First-principles data

According to r2SCAN meta-GGA, Rb2TiO3 (space group Cmce) has a volume of 19.9 Å3/atom. At the the Boltzmann equation for a metal (on r2SCAN's electron-phonon coupling, with PBEsol's spin-orbit correction) level, AuGa (space group Pnma) shows an electron mean free path λ at 300 K (r2SCAN, with any SOC correction) of 9.1 nm, a r2SCAN electron-phonon resistivity at 300 K, SOC-corrected where applicable of 16.20 μΩ·cm, a r2SCAN resistivity of a square wire of width 8 nm at 300 K, including any spin-orbit correction of 20.3 μΩ·cm, a τ_Drude(300 K) of 8.08 fs, a ρ_max/ρ_min over directions (r2SCAN, SOC-corrected where applicable) of 1.82 and a ρph(300 K) along the best-conducting direction (r2SCAN, SOC-corrected where applicable) of 12.50 μΩ·cm.